Simulation summary

According to r2SCAN on r2SCAN+rVV10 geometries, an N atom (in C8H24N4Ta; bonded to 2 C and Ta, and to Ga of the surface) of the adsorbed product of the step Ta(NMe2)5 → Ta(NMe2)4* + NMe2* on clean amorphous InGaZnO4 (surface coverage 0.86 nm⁻²) (remark: one small patch, and a learned potential made the glass; the product may have lower forms) has an initial-state Bader charge of N (no core hole) of -1.27 e, a final-state partial charge on N from Bader analysis, including the charge of the core hole of -1.20 e and a number of electrons gained by the adsorbate on core-hole formation from Bader analysis, which overestimates the charge transfer of 0.26.